compound & space group & case & functional & remark & result & expt. \\
\hline
Si$_2$CN$_4$ & Aea2, No. 41 & biaxial ε$_∥$ = +2.4%, (001) plane & GGA-PBE & doubtful & hole mass (harmonic mean over directions) 1.742 m_e & - \\
Mg3ZnO4 & Cmmm & -2.4% uniaxial strain along [010], other dimensions held & GGA-PBE & doubtful & hole mass (harmonic mean over directions) 1.311 m_e & - \\
GeSi2 & C2/c & - & GFN1-xTB (tight binding) & doubtful: the gap is so narrow that the bands may be inverted & hole mass (harmonic mean over directions) 0.279 m_e & - \\
Nb2O5 & Pmm2 & +1.5% biaxial strain in the (001) plane & GGA-PBE & - & hole mass (harmonic mean over directions) 1.938 m_e; energy relative to the unstrained cell 5.393 meV/atom; mean in-plane stress, positive in tension 4.812 GPa & - \\
YTaO4 & P-4m2 & - & GGA-PBE & - & hole mass (harmonic mean over directions) 1.349 m_e & - \\
WO3 & P4/nmm & - & GGA-PBE & doubtful & hole mass (harmonic mean over directions) 1.702 m_e & - \\
HfZr3O8 & Amm2 & - & GGA-PBE & doubtful & hole mass (harmonic mean over directions) 1.598 m_e & - \\
RbLuS$_2$ & R$\bar{3}$m, No. 166 & at the lattice parameters of CsLuS$_2$ & revPBE+D3(BJ) & - & hole mass (harmonic mean over directions) 0.534 m_e & - \\
Zr$_3$SiO$_8$ & Amm2, No. 38 & at the lattice parameters of Zr$_3$TiO$_8$ & DFT-LDA & - & hole mass (harmonic mean over directions) 2.761 m_e & - \\
GeBi$_3$SbSe$_7$ & P3m1, No. 156 & - & r²SCAN & - & hole mass (harmonic mean over directions) 0.272 m_e & - \\
anatase-type SnO$_2$ & I4$_1$/amd, No. 141 & biaxial ε$_∥$ = -1.5%, (100) plane & GGA-PBEsol & doubtful & hole mass (harmonic mean over directions) 2.953 m_e & - \\
ZrGeSi$_2$O$_8$ & C2/m, No. 12 & - & AM05 & - & hole mass (harmonic mean over directions) 1.499 m_e & - \\
cristobalite-type BPO$_4$ & I$\bar{4}$, No. 82 & +1% [100] uniaxial strain, lateral dimensions fixed & r2SCAN+D4 & doubtful & hole mass (harmonic mean over directions) 3.666 m_e & - \\
rutile TiO$_2$ & - & under +0.75% shear between [100] and [001] & GFN1-xTB (tight binding) & - & hole mass (harmonic mean over directions) 0.854 m_e; energy relative to the unstrained cell 0.170 meV/atom; shear stress 0.767 GPa & unstrained TiO2 (anatase, I41/amd): hole mass = 0.8 m_e (298 K) \\
Cs2SrV4O12 & P4/mmm & +1.5% uniaxial strain along [001] & AM05 & - & hole mass (harmonic mean over directions) 2.953 m_e & - \\
Na$_3$LiBr$_4$ & P$\bar{4}$3m, No. 215 & - & MS2 & doubtful & hole mass (harmonic mean over directions) 1.868 m_e & - \\
Ga$_3$Al$_2$P$_5$ & Imm2, No. 44 & - & GGA-PBEsol & - & hole mass (harmonic mean over directions) 0.263 m_e & - \\
Ga3AlO6 & R3 & - & PW91 & - & hole mass (harmonic mean over directions) 1.525 m_e & - \\
CdZn$_2$S$_2$Se & P3m1, No. 156 & biaxial ε$_∥$ = -2.4%, (0001) plane & GGA-PBEsol & - & hole mass (harmonic mean over directions) 0.283 m_e; energy relative to the unstrained cell 10.26 meV/atom; mean in-plane stress, positive in tension -3.012 GPa & - \\
LiAg$_3$O$_2$ & R$\bar{3}$m, No. 166 & - & GGA-PBE & - & hole mass (harmonic mean over directions) 0.593 m_e; shear modulus (Hill average) 6.61 GPa; Young's modulus (Hill average) 19.18 GPa; elastic constant C11 72.28 GPa; elastic constant C12 61.21 GPa & - \\
Ruddlesden-Popper Sr$_2$TiO$_4$ & I4/mmm, No. 139 & (110) plane strained biaxially by +2%, remaining dimensions unchanged & LAK & doubtful & hole mass (harmonic mean over directions) 1.593 m_e & - \\
ZrSn$_2$S$_3$Se$_3$ & Cm, No. 8 & - & optB88-vdW & doubtful: the gap is so narrow that the bands may be inverted & hole mass (harmonic mean over directions) 0.522 m_e & - \\
alpha-KBH$_4$ & F$\bar{4}$3m, No. 216 & ε_[110] = -2%, uniaxial & GGA-PBE & - & hole mass (harmonic mean over directions) 1.624 m_e; energy relative to the unstrained cell 0.428 meV/atom; uniaxial stress, positive in tension -0.428 GPa & - \\
cubic BaTiO$_3$ & Pm$\bar{3}$m, No. 221 & ε_[110] = +1%, uniaxial & rev-vdW-DF2 & - & hole mass (harmonic mean over directions) 1.095 m_e & - \\
MgLi$_2$SiS$_4$ & Pmn2$_1$, No. 31 & - & r2SCAN+D4 & doubtful & hole mass (harmonic mean over directions) 1.453 m_e & - \\
Mo$_2$SSe$_2$Te & Cm, No. 8 & ε_[001] = -1.2%, uniaxial & r2SCAN+D3(BJ) & - & hole mass (harmonic mean over directions) 1.107 m_e; energy relative to the unstrained cell 1.733 meV/atom; uniaxial stress, positive in tension -2.113 GPa & - \\
cubic BaCl2 & Fm-3m & - & GGA-PBE & - & hole mass (harmonic mean over directions) 1.266 m_e & - \\
KLuHf$_2$Se$_6$ & Amm2, No. 38 & - & r²SCAN & - & hole mass (harmonic mean over directions) 0.721 m_e & - \\
LiNbO$_2$S & Cc, No. 9 & - & GGA-PBE & doubtful & hole mass (harmonic mean over directions) 0.762 m_e & - \\
ScInN$_2$ & R$\bar{3}$m, No. 166 & - & r²SCAN & - & hole mass (harmonic mean over directions) 0.422 m_e & - \\
ZnGa$_2$GeO$_6$ & I4/m, No. 87 & - & GGA-PBEsol & - & hole mass (harmonic mean over directions) 0.827 m_e & - \\
Ge$_4$SnSiN$_8$ & R3m, No. 160 & biaxial ε$_∥$ = +0.5%, (0001) plane & revPBE & - & hole mass (harmonic mean over directions) 0.751 m_e; energy relative to the unstrained cell 0.840 meV/atom; mean in-plane stress, positive in tension 2.511 GPa & - \\